We ran r2SCAN+U on TlBa2FeO5 (space group Cmc21, No. 36) and found that its largest spin moment within a sphere is 3.69 μB and its best other order less best altermagnet is -78 meV per magnetic atom.

We ran DFT-r2SCAN on La3Co3Zn (space group Cmcm, No. 63) and found that its electrons per atom (filled shells, Zn 3d) is 9.9 and its band centre from the Fermi level (filled shells, Zn 3d) is -7.31 eV.

When BaSn2 (space group Fd-3m, No. 227) is calculated with DFT-r2SCAN, the plasma frequency is 4.09 eV, the rms Fermi velocity is 7.69 ×10⁵ m/s and the resistivity times mean free path is 25.4 ×10⁻¹⁶ Ω m².

We ran r2SCAN shifted to the HSE06 gap on Ag2ZnP2O7 (space group P42/mnm) and found that its refractive index at long wavelengths is 1.71, its electronic permittivity is 2.92, its refractive index at 589 nm is 1.73, its birefringence at long wavelengths is 0.013, its birefringence at 589 nm is 0.013 and its Abbe number is 58.

We ran r2SCAN+rVV10 on La4IrPtI2 (space group P2/m, No. 10) and found that its unscreened plasma energy of free electrons is 2.49 eV, its least unscreened plasma energy over polarisations is 1.20 eV, its lowest plasmon is 9.87 eV, its sunlight absorbed by an opaque piece is 59 %, its daylight through a 10 nm film is 55 % and its width of hyperbolic range is 0.00 eV.

When ScNiAs (space group Pnma, No. 62) is calculated with DFT-r2SCAN, the sunlight absorbed by an opaque piece is 50 %, the daylight through a 10 nm film is 23 %, the width of hyperbolic range is 0.00 eV and the mean interband ε2 from 800 to 2500 nm is 22.

When NaHf2VF11 (space group C2/m, No. 12) is calculated with r2SCAN+U, the Neel temperature is 1.2 K, the mean field temperature is 2.1 K, the Curie Weiss temperature is -2.3 K, the magnon bandwidth is 0.37 meV, the fastest magnon speed is 0.26 km/s and the slowest magnon speed is 0.06 km/s.

When Mn6RhPt (space group P4/mmm, No. 123) is calculated with r2SCAN + spin-orbit coupling, the magnetic anisotropy constant is 5.45 MJ/m³, the magnetic anisotropy energy is 0.64 meV per magnetic atom, the magnetic anisotropy field is 19 T, the magnetic hardness parameter is 3.59, the bound on the energy product is 106 kJ/m³ and the spin magnetisation is 0.73 T.